Simulation summary

* La<sub>3</sub>Ge<sub>3</sub>Cl<sub>2</sub> (C2/m, no. 12), relaxed using the r2SCAN functional, b the shortest axis and a the longest: HSE06 + Boltzmann transport with a constant mean free path (remark: not checked against measurements; without dispersion, so weakly bound layers or chains may lie too far apart) transverse orbital magnetoresistance Δρ/ρ (averaged over three axes, with field times mean free path at 100 T nm) 2.6 %, transverse orbital magnetoresistance Δρ/ρ (averaged over three axes, with field times mean free path at 1000 T nm) 50 %, longitudinal orbital magnetoresistance Δρ/ρ (averaged over three axes, with field times mean free path at 100 T nm) 1.4 %, longitudinal orbital magnetoresistance Δρ/ρ (averaged over three axes, with field times mean free path at 1000 T nm) 19 %
* Cu<sub>7</sub>Cd<sub>4</sub>As (Pnnm, no. 58), crystal structure from r2SCAN, cell edges c, a, b in order of increasing length: r²SCAN + Boltzmann transport with a constant mean free path (remark: not checked against measurements) transverse orbital magnetoresistance Δρ/ρ (averaged over three axes, with field times mean free path at 100 T nm) 6.2 %, transverse orbital magnetoresistance Δρ/ρ (averaged over three axes, with field times mean free path at 1000 T nm) 120 %, longitudinal orbital magnetoresistance Δρ/ρ (averaged over three axes, with field times mean free path at 100 T nm) 3.2 %, longitudinal orbital magnetoresistance Δρ/ρ (averaged over three axes, with field times mean free path at 1000 T nm) 41 %
* LuZn<sub>3</sub> (Pnma, no. 62), r2SCAN-optimized geometry with lattice parameters b < a < c: PBEsol + Boltzmann transport with a constant mean free path (remark: not checked against measurements) transverse orbital magnetoresistance Δρ/ρ (averaged over three axes, with field times mean free path at 100 T nm) 2.8 %, transverse orbital magnetoresistance Δρ/ρ (averaged over three axes, with field times mean free path at 1000 T nm) 56 %, longitudinal orbital magnetoresistance Δρ/ρ (averaged over three axes, with field times mean free path at 100 T nm) 0.88 %, longitudinal orbital magnetoresistance Δρ/ρ (averaged over three axes, with field times mean free path at 1000 T nm) 15 %
* AlB2-type BaGa<sub>2</sub>, after r2SCAN structural relaxation: LAK + Boltzmann transport with a constant mean free path (remark: not checked against measurements) transverse orbital magnetoresistance Δρ/ρ (averaged over three axes, with field times mean free path at 100 T nm) 1.1 %, transverse orbital magnetoresistance Δρ/ρ (averaged over three axes, with field times mean free path at 1000 T nm) 28 %, longitudinal orbital magnetoresistance Δρ/ρ (averaged over three axes, with field times mean free path at 100 T nm) 0.27 %, longitudinal orbital magnetoresistance Δρ/ρ (averaged over three axes, with field times mean free path at 1000 T nm) 9.6 %
* LuNi<sub>4</sub>B (P6/mmm, no. 191), after r2SCAN structural relaxation: HSE06 + Boltzmann transport with a constant mean free path (remark: not checked against measurements) transverse orbital magnetoresistance Δρ/ρ (averaged over three axes, with field times mean free path at 100 T nm) 2.2 %, transverse orbital magnetoresistance Δρ/ρ (averaged over three axes, with field times mean free path at 1000 T nm) 46 %, longitudinal orbital magnetoresistance Δρ/ρ (averaged over three axes, with field times mean free path at 100 T nm) 1.1 %, longitudinal orbital magnetoresistance Δρ/ρ (averaged over three axes, with field times mean free path at 1000 T nm) 21 %
* NiAs-type RhBi (P6<sub>3</sub>/mmc, no. 194), after r2SCAN structural relaxation: r²SCAN with spin–orbit coupling + Boltzmann transport with a constant mean free path (remark: not checked against measurements; the lattice has imaginary phonons at 295 K in one or more functionals) transverse orbital magnetoresistance Δρ/ρ (averaged over three axes, with field times mean free path at 100 T nm) 1.0 %, transverse orbital magnetoresistance Δρ/ρ (averaged over three axes, with field times mean free path at 1000 T nm) 30 %, longitudinal orbital magnetoresistance Δρ/ρ (averaged over three axes, with field times mean free path at 100 T nm) 0.33 %, longitudinal orbital magnetoresistance Δρ/ρ (averaged over three axes, with field times mean free path at 1000 T nm) 10 %
* beta-nickel hydride, after r2SCAN structural relaxation: LAK + Boltzmann transport with a constant mean free path (remark: not checked against measurements) transverse orbital magnetoresistance Δρ/ρ (averaged over three axes, with field times mean free path at 100 T nm) 0.050 %, transverse orbital magnetoresistance Δρ/ρ (averaged over three axes, with field times mean free path at 1000 T nm) 3.3 %, longitudinal orbital magnetoresistance Δρ/ρ (averaged over three axes, with field times mean free path at 100 T nm) 0.085 %, longitudinal orbital magnetoresistance Δρ/ρ (averaged over three axes, with field times mean free path at 1000 T nm) 7.5 %
* ZrNiGa (P-62m, no. 189), after r2SCAN structural relaxation: LAK + Boltzmann transport with a constant mean free path (remark: not checked against measurements) transverse orbital magnetoresistance Δρ/ρ (averaged over three axes, with field times mean free path at 100 T nm) 0.56 %, transverse orbital magnetoresistance Δρ/ρ (averaged over three axes, with field times mean free path at 1000 T nm) 37 %, longitudinal orbital magnetoresistance Δρ/ρ (averaged over three axes, with field times mean free path at 100 T nm) 0.35 %, longitudinal orbital magnetoresistance Δρ/ρ (averaged over three axes, with field times mean free path at 1000 T nm) 20 %
* YAl<sub>2</sub>Ge<sub>2</sub> (P-3m1, no. 164), after r2SCAN structural relaxation: PBEsol + Boltzmann transport with a constant mean free path (remark: not checked against measurements) transverse orbital magnetoresistance Δρ/ρ (averaged over three axes, with field times mean free path at 100 T nm) 0.84 %, transverse orbital magnetoresistance Δρ/ρ (averaged over three axes, with field times mean free path at 1000 T nm) 28 %, longitudinal orbital magnetoresistance Δρ/ρ (averaged over three axes, with field times mean free path at 100 T nm) 0.59 %, longitudinal orbital magnetoresistance Δρ/ρ (averaged over three axes, with field times mean free path at 1000 T nm) 27 %
* HfMoGe (Pnma, no. 62), r2SCAN-optimized geometry with lattice parameters b < a < c: LAK + Boltzmann transport with a constant mean free path (remark: not checked against measurements) transverse orbital magnetoresistance Δρ/ρ (averaged over three axes, with field times mean free path at 100 T nm) 2.8 %, transverse orbital magnetoresistance Δρ/ρ (averaged over three axes, with field times mean free path at 1000 T nm) 75 %, longitudinal orbital magnetoresistance Δρ/ρ (averaged over three axes, with field times mean free path at 100 T nm) 1.1 %, longitudinal orbital magnetoresistance Δρ/ρ (averaged over three axes, with field times mean free path at 1000 T nm) 21 %
* LaRu<sub>2</sub>Ge<sub>2</sub> (I4/mmm, no. 139), after r2SCAN structural relaxation: LAK + Boltzmann transport with a constant mean free path (remark: not checked against measurements) transverse orbital magnetoresistance Δρ/ρ (averaged over three axes, with field times mean free path at 100 T nm) 0.53 %, transverse orbital magnetoresistance Δρ/ρ (averaged over three axes, with field times mean free path at 1000 T nm) 19 %, longitudinal orbital magnetoresistance Δρ/ρ (averaged over three axes, with field times mean free path at 100 T nm) 0.14 %, longitudinal orbital magnetoresistance Δρ/ρ (averaged over three axes, with field times mean free path at 1000 T nm) 2.9 %
* BaRu2P2 (I4/mmm), r2SCAN structure: LAK + Boltzmann transport with a constant mean free path (remark: not checked against measurements) transverse orbital magnetoresistance Δρ/ρ (averaged over three axes, with field times mean free path at 100 T nm) 0.40 %, transverse orbital magnetoresistance Δρ/ρ (averaged over three axes, with field times mean free path at 1000 T nm) 25 %, longitudinal orbital magnetoresistance Δρ/ρ (averaged over three axes, with field times mean free path at 100 T nm) 0.12 %, longitudinal orbital magnetoresistance Δρ/ρ (averaged over three axes, with field times mean free path at 1000 T nm) 4.5 %
* 1T'-tantalum ditelluride, relaxed using the r2SCAN functional, b the shortest axis and a the longest: HSE06 + Boltzmann transport with a constant mean free path (remark: not checked against measurements; without dispersion, so weakly bound layers or chains may lie too far apart) transverse orbital magnetoresistance Δρ/ρ (averaged over three axes, with field times mean free path at 100 T nm) 3.2 %, transverse orbital magnetoresistance Δρ/ρ (averaged over three axes, with field times mean free path at 1000 T nm) 71 %, longitudinal orbital magnetoresistance Δρ/ρ (averaged over three axes, with field times mean free path at 100 T nm) 2.1 %, longitudinal orbital magnetoresistance Δρ/ρ (averaged over three axes, with field times mean free path at 1000 T nm) 36 %
* C49 hafnium disilicide, crystal structure from r2SCAN, cell edges c, a, b in order of increasing length: r²SCAN with spin–orbit coupling + Boltzmann transport with a constant mean free path (remark: not checked against measurements) transverse orbital magnetoresistance Δρ/ρ (averaged over three axes, with field times mean free path at 100 T nm) 2.0 %, transverse orbital magnetoresistance Δρ/ρ (averaged over three axes, with field times mean free path at 1000 T nm) 55 %, longitudinal orbital magnetoresistance Δρ/ρ (averaged over three axes, with field times mean free path at 100 T nm) 1.2 %, longitudinal orbital magnetoresistance Δρ/ρ (averaged over three axes, with field times mean free path at 1000 T nm) 29 %
* Zr<sub>2</sub>TlC (zirconium thallium carbide) (P6<sub>3</sub>/mmc, no. 194), after r2SCAN structural relaxation: PBEsol + Boltzmann transport with a constant mean free path (remark: not checked against measurements) transverse orbital magnetoresistance Δρ/ρ (averaged over three axes, with field times mean free path at 100 T nm) 2.0 %, transverse orbital magnetoresistance Δρ/ρ (averaged over three axes, with field times mean free path at 1000 T nm) 44 %, longitudinal orbital magnetoresistance Δρ/ρ (averaged over three axes, with field times mean free path at 100 T nm) 0.41 %, longitudinal orbital magnetoresistance Δρ/ρ (averaged over three axes, with field times mean free path at 1000 T nm) 6.5 %
* Cu<sub>2</sub>As (P4/nmm, no. 129), after r2SCAN structural relaxation: LAK + Boltzmann transport with a constant mean free path (remark: not checked against measurements) transverse orbital magnetoresistance Δρ/ρ (averaged over three axes, with field times mean free path at 100 T nm) 1.0 %, transverse orbital magnetoresistance Δρ/ρ (averaged over three axes, with field times mean free path at 1000 T nm) 30 %, longitudinal orbital magnetoresistance Δρ/ρ (averaged over three axes, with field times mean free path at 100 T nm) 0.44 %, longitudinal orbital magnetoresistance Δρ/ρ (averaged over three axes, with field times mean free path at 1000 T nm) 13 %
* Ta<sub>5</sub>Ge<sub>3</sub>B (P6<sub>3</sub>/mcm, no. 193), after r2SCAN structural relaxation: r²SCAN + Boltzmann transport with a constant mean free path (remark: not checked against measurements) transverse orbital magnetoresistance Δρ/ρ (averaged over three axes, with field times mean free path at 100 T nm) 4.3 %, transverse orbital magnetoresistance Δρ/ρ (averaged over three axes, with field times mean free path at 1000 T nm) 94 %, longitudinal orbital magnetoresistance Δρ/ρ (averaged over three axes, with field times mean free path at 100 T nm) 2.2 %, longitudinal orbital magnetoresistance Δρ/ρ (averaged over three axes, with field times mean free path at 1000 T nm) 30 %
* Pt<sub>5</sub>Bi<sub>8</sub>I<sub>3</sub> (C2/m, no. 12), relaxed using the r2SCAN functional, b the shortest axis and a the longest: r²SCAN + Boltzmann transport with a constant mean free path (remark: not checked against measurements; without dispersion, so weakly bound layers or chains may lie too far apart) transverse orbital magnetoresistance Δρ/ρ (averaged over three axes, with field times mean free path at 100 T nm) 2.2 %, transverse orbital magnetoresistance Δρ/ρ (averaged over three axes, with field times mean free path at 1000 T nm) 75 %, longitudinal orbital magnetoresistance Δρ/ρ (averaged over three axes, with field times mean free path at 100 T nm) 1.3 %, longitudinal orbital magnetoresistance Δρ/ρ (averaged over three axes, with field times mean free path at 1000 T nm) 30 %
* Li<sub>3</sub>Au (Fm-3m, no. 225), after r2SCAN structural relaxation: r²SCAN + Boltzmann transport with a constant mean free path (remark: not checked against measurements; the lattice has imaginary phonons at 295 K in one or more functionals) transverse orbital magnetoresistance Δρ/ρ (averaged over three axes, with field times mean free path at 100 T nm) 0.64 %, transverse orbital magnetoresistance Δρ/ρ (averaged over three axes, with field times mean free path at 1000 T nm) 21 %, longitudinal orbital magnetoresistance Δρ/ρ (averaged over three axes, with field times mean free path at 100 T nm) 0.19 %, longitudinal orbital magnetoresistance Δρ/ρ (averaged over three axes, with field times mean free path at 1000 T nm) 9.8 %
* Nb<sub>3</sub>Si (I-4, no. 82), after r2SCAN structural relaxation: LAK + Boltzmann transport with a constant mean free path (remark: not checked against measurements) transverse orbital magnetoresistance Δρ/ρ (averaged over three axes, with field times mean free path at 100 T nm) 4.1 %, transverse orbital magnetoresistance Δρ/ρ (averaged over three axes, with field times mean free path at 1000 T nm) 90 %, longitudinal orbital magnetoresistance Δρ/ρ (averaged over three axes, with field times mean free path at 100 T nm) 1.6 %, longitudinal orbital magnetoresistance Δρ/ρ (averaged over three axes, with field times mean free path at 1000 T nm) 28 %
* BaSn (Cmcm, no. 63), crystal structure from r2SCAN, cell edges c, a, b in order of increasing length: r²SCAN + Boltzmann transport with a constant mean free path (remark: not checked against measurements) transverse orbital magnetoresistance Δρ/ρ (averaged over three axes, with field times mean free path at 100 T nm) 1.9 %, transverse orbital magnetoresistance Δρ/ρ (averaged over three axes, with field times mean free path at 1000 T nm) 100 %, longitudinal orbital magnetoresistance Δρ/ρ (averaged over three axes, with field times mean free path at 100 T nm) 0.24 %, longitudinal orbital magnetoresistance Δρ/ρ (averaged over three axes, with field times mean free path at 1000 T nm) 5.0 %
* Zr<sub>2</sub>Ag (I4/mmm, no. 139), after r2SCAN structural relaxation: LAK + Boltzmann transport with a constant mean free path (remark: not checked against measurements) transverse orbital magnetoresistance Δρ/ρ (averaged over three axes, with field times mean free path at 100 T nm) 0.84 %, transverse orbital magnetoresistance Δρ/ρ (averaged over three axes, with field times mean free path at 1000 T nm) 34 %, longitudinal orbital magnetoresistance Δρ/ρ (averaged over three axes, with field times mean free path at 100 T nm) 0.53 %, longitudinal orbital magnetoresistance Δρ/ρ (averaged over three axes, with field times mean free path at 1000 T nm) 18 %
* Zr<sub>5</sub>CuSn<sub>3</sub> (P6<sub>3</sub>/mcm, no. 193), after r2SCAN structural relaxation: LAK + Boltzmann transport with a constant mean free path (remark: not checked against measurements) transverse orbital magnetoresistance Δρ/ρ (averaged over three axes, with field times mean free path at 100 T nm) 3.8 %, transverse orbital magnetoresistance Δρ/ρ (averaged over three axes, with field times mean free path at 1000 T nm) 64 %, longitudinal orbital magnetoresistance Δρ/ρ (averaged over three axes, with field times mean free path at 100 T nm) 1.8 %, longitudinal orbital magnetoresistance Δρ/ρ (averaged over three axes, with field times mean free path at 1000 T nm) 25 %
* rhombohedral Ni3Se2 (R32), r2SCAN structure: r²SCAN + Boltzmann transport with a constant mean free path (remark: not checked against measurements) transverse orbital magnetoresistance Δρ/ρ (averaged over three axes, with field times mean free path at 100 T nm) 0.47 %, transverse orbital magnetoresistance Δρ/ρ (averaged over three axes, with field times mean free path at 1000 T nm) 19 %, longitudinal orbital magnetoresistance Δρ/ρ (averaged over three axes, with field times mean free path at 100 T nm) 0.14 %, longitudinal orbital magnetoresistance Δρ/ρ (averaged over three axes, with field times mean free path at 1000 T nm) 5.1 %
* β1-trinickel silicide, after r2SCAN structural relaxation: PBEsol + Boltzmann transport with a constant mean free path (remark: not checked against measurements) transverse orbital magnetoresistance Δρ/ρ (averaged over three axes, with field times mean free path at 100 T nm) 0.76 %, transverse orbital magnetoresistance Δρ/ρ (averaged over three axes, with field times mean free path at 1000 T nm) 33 %, longitudinal orbital magnetoresistance Δρ/ρ (averaged over three axes, with field times mean free path at 100 T nm) 0.086 %, longitudinal orbital magnetoresistance Δρ/ρ (averaged over three axes, with field times mean free path at 1000 T nm) 1.7 %
* BaPd<sub>2</sub>As<sub>2</sub> (I4/mmm, no. 139), after r2SCAN structural relaxation: HSE06 + Boltzmann transport with a constant mean free path (remark: not checked against measurements) transverse orbital magnetoresistance Δρ/ρ (averaged over three axes, with field times mean free path at 100 T nm) 5.0 %, transverse orbital magnetoresistance Δρ/ρ (averaged over three axes, with field times mean free path at 1000 T nm) 72 %, longitudinal orbital magnetoresistance Δρ/ρ (averaged over three axes, with field times mean free path at 100 T nm) 1.8 %, longitudinal orbital magnetoresistance Δρ/ρ (averaged over three axes, with field times mean free path at 1000 T nm) 21 %
* LaNi2Si (R-3m), r2SCAN structure: LAK + Boltzmann transport with a constant mean free path (remark: not checked against measurements) transverse orbital magnetoresistance Δρ/ρ (averaged over three axes, with field times mean free path at 100 T nm) 1.0 %, transverse orbital magnetoresistance Δρ/ρ (averaged over three axes, with field times mean free path at 1000 T nm) 23 %, longitudinal orbital magnetoresistance Δρ/ρ (averaged over three axes, with field times mean free path at 100 T nm) 0.52 %, longitudinal orbital magnetoresistance Δρ/ρ (averaged over three axes, with field times mean free path at 1000 T nm) 14 %
* LaAu<sub>2</sub>Si<sub>2</sub> (I4/mmm, no. 139), after r2SCAN structural relaxation: r²SCAN with spin–orbit coupling + Boltzmann transport with a constant mean free path (remark: not checked against measurements) transverse orbital magnetoresistance Δρ/ρ (averaged over three axes, with field times mean free path at 100 T nm) 0.55 %, transverse orbital magnetoresistance Δρ/ρ (averaged over three axes, with field times mean free path at 1000 T nm) 23 %, longitudinal orbital magnetoresistance Δρ/ρ (averaged over three axes, with field times mean free path at 100 T nm) 0.47 %, longitudinal orbital magnetoresistance Δρ/ρ (averaged over three axes, with field times mean free path at 1000 T nm) 21 %
* WCoB (Pnma, no. 62), r2SCAN-optimized geometry with lattice parameters b < a < c: PBEsol + Boltzmann transport with a constant mean free path (remark: not checked against measurements) transverse orbital magnetoresistance Δρ/ρ (averaged over three axes, with field times mean free path at 100 T nm) 2.4 %, transverse orbital magnetoresistance Δρ/ρ (averaged over three axes, with field times mean free path at 1000 T nm) 67 %, longitudinal orbital magnetoresistance Δρ/ρ (averaged over three axes, with field times mean free path at 100 T nm) 0.79 %, longitudinal orbital magnetoresistance Δρ/ρ (averaged over three axes, with field times mean free path at 1000 T nm) 13 %
* SrIrP (P2<sub>1</sub>3, no. 198), after r2SCAN structural relaxation: r²SCAN + Boltzmann transport with a constant mean free path (remark: not checked against measurements) transverse orbital magnetoresistance Δρ/ρ (averaged over three axes, with field times mean free path at 100 T nm) 0.75 %, transverse orbital magnetoresistance Δρ/ρ (averaged over three axes, with field times mean free path at 1000 T nm) 40 %, longitudinal orbital magnetoresistance Δρ/ρ (averaged over three axes, with field times mean free path at 100 T nm) 0.31 %, longitudinal orbital magnetoresistance Δρ/ρ (averaged over three axes, with field times mean free path at 1000 T nm) 9.4 %
* B11 ZrAg (P4/nmm), r2SCAN structure: r²SCAN with spin–orbit coupling + Boltzmann transport with a constant mean free path (remark: not checked against measurements) transverse orbital magnetoresistance Δρ/ρ (averaged over three axes, with field times mean free path at 100 T nm) 0.63 %, transverse orbital magnetoresistance Δρ/ρ (averaged over three axes, with field times mean free path at 1000 T nm) 22 %, longitudinal orbital magnetoresistance Δρ/ρ (averaged over three axes, with field times mean free path at 100 T nm) 0.24 %, longitudinal orbital magnetoresistance Δρ/ρ (averaged over three axes, with field times mean free path at 1000 T nm) 9.4 %
* NiZnSb (F-43m, no. 216), after r2SCAN structural relaxation: r²SCAN with spin–orbit coupling + Boltzmann transport with a constant mean free path (remark: not checked against measurements) transverse orbital magnetoresistance Δρ/ρ (averaged over three axes, with field times mean free path at 100 T nm) 0.50 %, transverse orbital magnetoresistance Δρ/ρ (averaged over three axes, with field times mean free path at 1000 T nm) 18 %, longitudinal orbital magnetoresistance Δρ/ρ (averaged over three axes, with field times mean free path at 100 T nm) 0.46 %, longitudinal orbital magnetoresistance Δρ/ρ (averaged over three axes, with field times mean free path at 1000 T nm) 16 %